Simulation summary

compound	symmetry	case	method	remark	result
(110)-oriented RuPtNi<sub>3</sub>Al<sub>5</sub> surface	P4mm, No. 99	6.3-Å-thick slab	r2SCAN	-	average nearest-neighbor distance 2.478 angstrom; distance between the top and bottom atomic planes of the slab 4.446 angstrom; minimum interatomic distance 2.359 angstrom
ScInS<sub>2</sub>	-	(11-20) slab, ≈7-Å-thick layer with the outermost S substituted by O, indices in the ordered crystal's lattice basis	PBEsol	-	average nearest-neighbor distance 2.175 angstrom; geometric thickness (center to center of the outermost atoms) 5.483 angstrom; substituent–host NN distance in the slab 1.974 angstrom
(001)-oriented Ba<sub>2</sub>AuSe surface	Pmmn, No. 59	9.4-Å-thick slab	PBEsol	-	average nearest-neighbor distance 3.193 angstrom; distance between the top and bottom atomic planes of the slab 6.975 angstrom; minimum interatomic distance 3.165 angstrom
(110)-oriented MgSc<sub>2</sub>Mn surface	P4/mmm, No. 123	4.5-Å-thick slab	PBEsol	-	average nearest-neighbor distance 2.596 angstrom; distance between the top and bottom atomic planes of the slab 2.417 angstrom; minimum interatomic distance 2.463 angstrom
Ti4CuGaN2	P-6m2	(11-20) surface, 7.4 Å film	r2SCAN	-	average nearest-neighbor distance 2.135 angstrom; distance between the top and bottom atomic planes of the slab 5.956 angstrom; minimum interatomic distance 1.927 angstrom
(110)-oriented Y<sub>5</sub>CuTe<sub>4</sub> surface	I4/m, No. 87	6.7-Å-thick slab	r2SCAN	-	average nearest-neighbor distance 2.872 angstrom; distance between the top and bottom atomic planes of the slab 5.615 angstrom; minimum interatomic distance 2.618 angstrom
Nb6Ru7	R-3m	(10-11) surface, 13.1 Å film	r2SCAN	-	average nearest-neighbor distance 2.577 angstrom; distance between the top and bottom atomic planes of the slab 12.56 angstrom; minimum interatomic distance 2.429 angstrom
(001)-oriented ScHf<sub>4</sub>N<sub>4</sub> surface	I4/m, No. 87	9.0-Å-thick slab	r2SCAN	-	average nearest-neighbor distance 2.165 angstrom; distance between the top and bottom atomic planes of the slab 6.834 angstrom; minimum interatomic distance 2.119 angstrom
V5Cr4Ni	P4/mmm	(110) surface, 4.1 Å film	r2SCAN	-	average nearest-neighbor distance 2.309 angstrom; distance between the top and bottom atomic planes of the slab 1.903 angstrom; minimum interatomic distance 2.287 angstrom
CoPt	-	(001) slab, approx. thickness 7 Å, Ni instead of the outermost Pt	PBEsol	-	average nearest-neighbor distance 2.380 angstrom; geometric thickness (center to center of the outermost atoms) 4.483 angstrom; substituent–host NN distance in the slab 2.380 angstrom
(101)-oriented CaTaGe surface	P4/nmm, No. 129	14.3-Å-thick slab	r2SCAN	-	average nearest-neighbor distance 2.785 angstrom; distance between the top and bottom atomic planes of the slab 13.39 angstrom; minimum interatomic distance 2.572 angstrom
MgLa<sub>2</sub>Ga<sub>2</sub>	-	(100) slab, ≈8-Å-thick layer with the outermost Ga substituted by Al, indices in the ordered crystal's lattice basis	PBEsol	-	average nearest-neighbor distance 2.920 angstrom; geometric thickness (center to center of the outermost atoms) 6.106 angstrom; substituent–host NN distance in the slab 2.737 angstrom
copper indium disulfide (CuInS<sub>2</sub>)	Pnma, No. 62	(100) face, 19.2-Å-thick slab	HSE06	-	average nearest-neighbor distance 2.294 angstrom; distance between the top and bottom atomic planes of the slab 18.68 angstrom; minimum interatomic distance 2.155 angstrom
(100)-oriented TaNi<sub>2</sub>Al<sub>5</sub> surface	I4/mmm, No. 139	9.8-Å-thick slab	r2SCAN	-	average nearest-neighbor distance 2.474 angstrom; distance between the top and bottom atomic planes of the slab 8.104 angstrom; minimum interatomic distance 2.324 angstrom
CrCo5	Amm2	(010) surface, 6.1 Å film	PBEsol	doubtful	average nearest-neighbor distance 2.366 angstrom; distance between the top and bottom atomic planes of the slab 4.845 angstrom; minimum interatomic distance 2.294 angstrom
hexagonal WNb₂CN₂(11-20) surface	P-6m2, #187	5.9 Å film	r2SCAN	-	average nearest-neighbor distance 2.094 angstrom; distance between the top and bottom atomic planes of the slab 4.321 angstrom; minimum interatomic distance 1.989 angstrom
(110)-oriented Hf<sub>3</sub>Ru<sub>2</sub>Ni surface	P4/mmm, No. 123	4.5-Å-thick slab	r2SCAN	-	average nearest-neighbor distance 2.573 angstrom; distance between the top and bottom atomic planes of the slab 2.243 angstrom; minimum interatomic distance 2.532 angstrom
PtAgCu5Al	R3m	(11-20) surface, 8.3 Å film	r2SCAN	-	average nearest-neighbor distance 2.485 angstrom; distance between the top and bottom atomic planes of the slab 6.713 angstrom; minimum interatomic distance 2.414 angstrom
(100)-oriented TiRh<sub>2</sub> surface	Pnma, No. 62	10.5-Å-thick slab	r2SCAN	-	average nearest-neighbor distance 2.519 angstrom; distance between the top and bottom atomic planes of the slab 9.800 angstrom; minimum interatomic distance 2.437 angstrom
(11-20)-oriented La<sub>2</sub>Pt<sub>3</sub>NiIn<sub>2</sub> surface	P3m1, No. 156	11.4-Å-thick slab	r2SCAN	-	average nearest-neighbor distance 2.725 angstrom; distance between the top and bottom atomic planes of the slab 9.208 angstrom; minimum interatomic distance 2.525 angstrom
Y6C2N	C2/m	(010) surface, 7.1 Å film	r2SCAN	-	average nearest-neighbor distance 2.274 angstrom; distance between the top and bottom atomic planes of the slab 5.470 angstrom; minimum interatomic distance 2.211 angstrom
Au<sub>8</sub>Ag	-	(110) slab, film thickness ~12 Å, {100}-oriented with respect to the parent cubic axes, Pt in place of the outermost Au	PBEsol	-	average nearest-neighbor distance 2.806 angstrom; geometric thickness (center to center of the outermost atoms) 9.876 angstrom; substituent–host NN distance in the slab 2.776 angstrom
(10-10)-oriented ZrAuIn surface	P-62m, No. 189	12.4-Å-thick slab	r2SCAN	-	average nearest-neighbor distance 2.782 angstrom; distance between the top and bottom atomic planes of the slab 10.69 angstrom; minimum interatomic distance 2.688 angstrom
Pd4Au3Sn2	C2/m	(001) surface, 8.4 Å film	r2SCAN	-	average nearest-neighbor distance 2.777 angstrom; distance between the top and bottom atomic planes of the slab 7.175 angstrom; minimum interatomic distance 2.770 angstrom
(010)-oriented Y<sub>6</sub>Rh<sub>5</sub>Pd surface	Cmmm, No. 65	7.2-Å-thick slab	r2SCAN	-	average nearest-neighbor distance 2.890 angstrom; distance between the top and bottom atomic planes of the slab 5.004 angstrom; minimum interatomic distance 2.803 angstrom
Nb4CuGaC2	P-6m2	(11-20) surface, 6.2 Å film	PBEsol	-	average nearest-neighbor distance 2.188 angstrom; distance between the top and bottom atomic planes of the slab 4.585 angstrom; minimum interatomic distance 2.018 angstrom
(100)-oriented Hf<sub>5</sub>NbIn<sub>2</sub> surface	I4/mmm, No. 139	4.3-Å-thick slab	r2SCAN	-	average nearest-neighbor distance 2.937 angstrom; distance between the top and bottom atomic planes of the slab 2.827 angstrom; minimum interatomic distance 2.835 angstrom
WMoIrAg	Pmm2	(010) surface, 11.2 Å film	r2SCAN	-	average nearest-neighbor distance 2.661 angstrom; distance between the top and bottom atomic planes of the slab 9.336 angstrom; minimum interatomic distance 2.563 angstrom
(010)-oriented YIrGe surface	Pnma, No. 62	8.5-Å-thick slab	r2SCAN	-	average nearest-neighbor distance 2.580 angstrom; distance between the top and bottom atomic planes of the slab 6.827 angstrom; minimum interatomic distance 2.402 angstrom
Rh<sub>5</sub>Zn	-	(101) slab, film thickness ~10 Å, {331}-oriented with respect to the parent cubic axes, Ir in place of the outermost Rh	PBEsol	-	average nearest-neighbor distance 2.585 angstrom; geometric thickness (center to center of the outermost atoms) 9.336 angstrom; substituent–host NN distance in the slab 2.533 angstrom
(110)-oriented ScPtPdIn surface	F-43m, No. 216	9.2-Å-thick slab	r2SCAN	-	average nearest-neighbor distance 2.728 angstrom; distance between the top and bottom atomic planes of the slab 7.252 angstrom; minimum interatomic distance 2.664 angstrom
ZrRuFeSn	F-43m	(110) surface, 11.1 Å film	r2SCAN	doubtful	average nearest-neighbor distance 2.692 angstrom; distance between the top and bottom atomic planes of the slab 9.505 angstrom; minimum interatomic distance 2.623 angstrom